Computed values

Crystal	Symmetry	System	Functional	Formation enthalpy [eV/atom]	lab value
Pb2Si2O7	C2	-	r²SCAN	-2.10	-
U2V2O11	P21/c	-	r²SCAN	-2.89	-
monoclinic Ba5Sn2O9	C2	-	r²SCAN	-2.63	-
hexagonal V4P3S	P6_3/mmc	without spin polarization	r²SCAN	-0.93	-
half-Heusler NbCoSb	-	-	r2SCAN+rVV10	-0.20	-
LiSrCaZnPN4	P21	-	r²SCAN	-0.89	-
MgHf(BO3)2	R-3	-	r2SCAN+rVV10	-3.11	-
monoclinic indium monotelluride	C2/m	-	r²SCAN	-0.47	InTe (I4/mcm): formation enthalpy = -17.2 kcal/mol (298 K)